{"formula": "D022 TiAl3", "sg": "I4/mmm", "xc": "DFT (r2SCAN)", "volume [Å³ per atom]": 15.7}
{"formula": "intermetallic Hf3Zr3GaBi2", "sg": "P-62m", "case": "+1.5% equibiaxial strain in (11-20)", "xc": "MACE-MPA-0 (machine-learned potential)", "volume [Å³ per atom]": 22.7}
{"formula": "Ba5P2OSe", "sg": "P4/mmm", "xc": "MS1", "volume [Å³ per atom]": 34.0}
{"formula": "BaSe2S", "sg": "P-421m", "xc": "DFT-PBEsol", "volume [Å³ per atom]": 26.4}
{"formula": "In3Ga4P3Sb4", "sg": "R3m", "xc": "DFT-PBEsol", "volume [Å³ per atom]": 27.2}
{"formula": "V3W5", "sg": "Im-3m", "xc": "DFT-PBEsol", "volume [Å³ per atom]": 14.6}
{"formula": "Li2AgAsSeS3", "sg": "Cm", "case": "+1.2% equibiaxial strain in (100)", "xc": "DFT-PBEsol", "volume [Å³ per atom]": 21.5}
{"formula": "Ru2BiO6", "sg": "P-31m", "xc": "DFT (r2SCAN)", "volume [Å³ per atom]": 12.6}